## Ni interstitial inside the layer of free-standing monolayer 2H-MoS2
rev-vdW-DF2 results
remark: the same atoms are lower as another defect; not checked against measurements
binding energy of the free neutral atom to the sheet (positive if bound): -1.48 eV

## an adatom of Ti on free-standing monolayer 2H-WS2
rev-vdW-DF2 results
remark: the same atoms are lower as another defect; not checked against measurements
binding energy of the free neutral atom to the sheet (positive if bound): 2.23 eV

## Cr interstitial inside the layer of free-standing monolayer 2H-WSe2
rev-vdW-DF2 results
remark: the same atoms are lower as another defect; not checked against measurements
binding energy of the free neutral atom to the sheet (positive if bound): 0.42 eV